DFT results

Formula	Symmetry	System	Theory	Remark	Result
trigonal CsGeBiBr₆	P312	-	DFT (r2SCAN)	-	ΔE_f -1.15 eV/atom
CoPTe	P21/c	(010) surface, 11.5 Å film	DFT (r2SCAN)	doubtful: it includes the strain energy of another functional's geometry	surface energy γ 1.09 J/m²
(101)-oriented tetragonal Ru₂CoAl₃ surface	P4/mmm	8.4 Å film	mTASK	doubtful: the cells may be in different spin or electronic states, so their differences needn't come from the stated change	vacuum work function 3.43 eV
monoclinic Cd₂Sn₂As₃Sb	C2	substitutional P impurity at the As site (P_As) (site 1 of 2), 1 in 12	DFT (PBEsol)	-	energy of substitution 0.01 eV
tetragonal Sr₂Cu₃Ga₄Ge	P-4m2	substitutional In impurity at the Ge site (In_Ge), 1 in 4	DFT (r2SCAN)	-	energy of substitution -0.03 eV
orthorhombic CoAg₂Al₂	Fmmm	-	DFT (PBEsol)	-	DOS within ~0.4 eV of E_F 0.790 states/eV per atom; DOS spin polarization near E_F -54.32 %; largest single-site spin moment (m_max) 1.719 μ_B
hexagonal ZrPdAg	P6₃/mmc	-	r2SCAN+D3(BJ)+SOC	-	DOS within ~0.2 eV of E_F 0.666 states/eV per atom
LaTiO3	P-1	-	DFT (r2SCAN)	doubtful: the average over energy may be far from the value at the Fermi level itself, and can even change the other way	DOS within ~0.4 eV of E_F 0.265 states/eV per atom
cubic ordered Mg₀.₇₅Cd₀.₂₅Se	P-43m	substitutional Zn impurity at the Cd site (Zn_Cd), 1 in 8	revPBE0	-	theoretical largest gap near E_F 3.793 eV; theoretical HOMO-LUMO gap 3.793 eV
LiFeO3	P1	-	r2SCAN+rVV10	not the ground state	largest single-site spin moment (m_max) 2.345 μ_B
tetragonal Ag₂CuAlSe₄	I-4	substitutional Co impurity at the Cu site (Co_Cu), 1 in 4	hybrid DFT (HSE06)	doubtful	net spin magnetic moment per cell 2.895 μ_B
rhombohedral LiIrBi₂O₆	R3	-	BLYP	-	DOS within ~0.4 eV of E_F 0.460 states/eV per atom